Calculated properties

According to rev-vdW-DF2, an ordered monolayer of the sulfonic acid C10H5F17O3S (R-SO3H → RSO3* + ½ H2, R = 1H,1H,2H,2H-perfluorodecyl) on clean copper (100) surface (2.25 molecules per nm², 1 per cell) (remark: this kind of calculation missed its lab check; such tilts were far too large) has an inclination of the molecular tails to the surface normal of 57 degrees.